MoRh [No. 123], (110) surface, 7.7 Å thick; r²SCAN+SOC; work function 4.5 eV
C<sub>2</sub>TiV<sub>2</sub> [No. 166], (11-20) surface, 5.9 Å thick; HSE03; work function 3.5 eV
NbW2Mo [Fm-3m], (110) surface, 6.7 Å film; DFT-HSE06; work function 4.8 eV
Co<sub>2</sub>PtTe<sub>6</sub> [No. 162], (11-20) surface, 6.7 Å thick; EV93; work function 4.6 eV
AlCuMnPt [No. 216], (110) surface, 10.6 Å thick; DFT-PBEsol; work function 4.7 eV
CN<sub>3</sub>Ti<sub>2</sub>V<sub>2</sub> [No. 166], (11-20) surface, 7.4 Å thick; DFT-r2SCAN; work function 3.5 eV
HfRuSb [F-43m], (110) surface, 4.4 Å film; r²SCAN+SOC; work function 4.1 eV
Al<sub>2</sub>CoHf [No. 63], (001) surface, 6.6 Å thick; DFT-r2SCAN; work function 3.9 eV